DFT results

PET-MAD-S 1.6 (machine-learned potential) predicts that Cu1 In1 S1 Se1 (P3m1, #156) has a formation enthalpy of -0.5 eV per atom.